C₁₃H₁₅Cl₂NO₃Ru [P1̄]
functional: r2SCAN+rVV10
H–O nearest-neighbor distance: 0.97 Å
N–H nearest-neighbor distance: 1.02 Å
H–C nearest-neighbor distance: 1.08 Å
C–O nearest-neighbor distance: 1.22 Å
nearest-neighbour C–C distance: 1.38 Å
H–Cl nearest-neighbor distance: 2.14 Å

Sr3Cu2Ga9 [Immm]
functional: r²SCAN
mean atoms-in-molecules (AIM) basin volume for Sr: 18.0 Å³
mean atoms-in-molecules (AIM) basin volume for Cu: 17.2 Å³
mean atoms-in-molecules (AIM) basin volume for Ga: 20.9 Å³

Ti₅In₂Sb [I4/mmm]
functional: r²SCAN
average volume per atom: 18.3 Å^3/atom

Mg₂AuZn [Cmcm]
functional: r²SCAN
ΔE_f: -0.40 eV atom⁻¹